Computed values

r2SCAN run on Ti₃Zn₂Al (P4/mmm) finished: mass density = 5.397 g/cc, nearest-neighbor distance averaged over all atoms = 2.778 Å, lattice constant a = 2.817 Å, cell length c = 11.69 Å, average distance from the Al site to its 12 nearest neighbors = 2.814 Å
r2SCAN+D3(BJ) run on ZrTe2S (P21/m) finished: mass density = 5.888 g/cc, nearest-neighbor distance averaged over all atoms = 2.633 Å, lattice constant a = 5.581 Å, cell parameter along the b axis = 3.875 Å, cell length c = 10.03 Å, cell angle beta (conventional cell) = 100.3 degrees
r2SCAN run on Ra₄SO₃ (C2/m) finished: mass density = 7.441 g/cc, nearest-neighbor distance averaged over all atoms = 2.813 Å, lattice constant a = 15.44 Å, cell parameter along the b axis = 3.926 Å, cell length c = 7.740 Å, cell angle beta (conventional cell) = 110.6 degrees
r2SCAN run on AgZnInTe₂Se (P1) finished: mass density = 5.724 g/cc, nearest-neighbor distance averaged over all atoms = 2.582 Å, lattice constant a = 7.588 Å, cell parameter along the b axis = 7.607 Å, cell length c = 7.658 Å, mean Te–neighbor distance (4 nearest neighbors) = 2.743 Å
r2SCAN run on ordered KLu₂Ta₀.₅Nb₀.₅O₆ (Cm) finished: mass density = 7.692 g/cc, nearest-neighbor distance averaged over all atoms = 2.066 Å, lattice constant a = 12.14 Å, cell parameter along the b axis = 5.493 Å, cell length c = 8.368 Å, cell angle beta (conventional cell) = 105.8 degrees
r2SCAN run on SrAu₂CuSn (I4̄m2) finished: mass density = 9.801 g/cc, nearest-neighbor distance averaged over all atoms = 2.843 Å, lattice constant a = 4.310 Å, cell length c = 12.11 Å, average distance from the Cu site to its 4 nearest neighbors = 2.718 Å
HSE06 run on Pb3SrNb2O9 (P-3m1) finished: mass density = 7.273 g/cc, nearest-neighbor distance averaged over all atoms = 2.106 Å, lattice constant a = 5.836 Å, cell length c = 8.043 Å, average Pb-site bond length (first coordination sphere) = 2.826 Å
r2SCAN run on TiNb₃ (Fm3̄m) finished: mass density = 7.655 g/cc, nearest-neighbor distance averaged over all atoms = 2.844 Å, lattice constant a = 6.568 Å, average distance from the Nb site to its 8 nearest neighbors = 2.844 Å
r2SCAN run on LaAu₂AgZn₂ (P3̄m1) finished: mass density = 10.62 g/cc, nearest-neighbor distance averaged over all atoms = 2.766 Å, lattice constant a = 4.515 Å, cell length c = 6.836 Å, average distance from the La site to its 14 nearest neighbors = 3.334 Å
r2SCAN run on Sc₆IrRuPt₄ (C2/m) finished: mass density = 10.78 g/cc, nearest-neighbor distance averaged over all atoms = 2.783 Å, lattice constant a = 13.74 Å, cell parameter along the b axis = 4.577 Å, cell length c = 8.015 Å, cell angle beta (conventional cell) = 124.8 degrees
r2SCAN run on ordered RbK₀.₅Na₀.₅PtC₂ (Cm) finished: mass density = 4.626 g/cc, nearest-neighbor distance averaged over all atoms = 2.107 Å, lattice constant a = 13.70 Å, cell parameter along the b axis = 5.179 Å, cell length c = 8.967 Å, cell angle beta (conventional cell) = 130.8 degrees
HSE06 run on ordered Hg₀.₂₅Mg₀.₇₅S₀.₇₅Se₀.₂₅ (R3m) finished: mass density = 3.821 g/cc, nearest-neighbor distance averaged over all atoms = 2.473 Å, lattice constant a = 4.108 Å, cell length c = 40.02 Å, average distance from the Mg site to its 4 nearest neighbors = 2.492 Å
r2SCAN run on HfGe₄SiN₈ (R3m) finished: mass density = 7.025 g/cc, nearest-neighbor distance averaged over all atoms = 1.894 Å, lattice constant a = 5.888 Å, cell length c = 14.39 Å, average distance from the Hf site to its 6 nearest neighbors = 2.117 Å
PBEsol run on DyCuP₂ (I4̄m2) finished: mass density = 7.012 g/cc, nearest-neighbor distance averaged over all atoms = 2.408 Å, lattice constant a = 3.822 Å, cell length c = 9.340 Å, average distance from the Dy site to its 12 nearest neighbors = 2.953 Å
r2SCAN run on Sc₃VO₆ (R3) finished: mass density = 4.164 g/cc, nearest-neighbor distance averaged over all atoms = 2.035 Å, lattice constant a = 5.263 Å, cell length c = 14.06 Å, mean V–neighbor distance (6 nearest neighbors) = 2.034 Å, mean Sc–neighbor distance (6 nearest neighbors) = 2.124 Å
r2SCAN run on PtZn₃ (P6₃/mmc) finished: mass density = 11.61 g/cc, nearest-neighbor distance averaged over all atoms = 2.688 Å, lattice constant a = 5.412 Å, cell length c = 4.413 Å, average distance from the Pt site to its 12 nearest neighbors = 2.701 Å